Calculated properties

Crystal  Symmetry  Case  Theory  Remark  Weakest principal phosphorus-31 hyperfine coupling [MHz]  Intermediate-magnitude principal value of the ³¹P hyperfine tensor [MHz]  ³¹P A-tensor principal component of greatest magnitude [MHz]
zinc-blende GaP  F-43m  interstitial Ga, charge 0, spin 1/2, about Cs symmetry, nucleus: P with 5 Ga at 2.37 to 2.62 Å, 2.43 Å from the atom with the most spin, mean of 2 alike  DFT-HSE06  this charge is never the stable one; the state is in doubt; the isotropic part lacks core polarization  172  174  197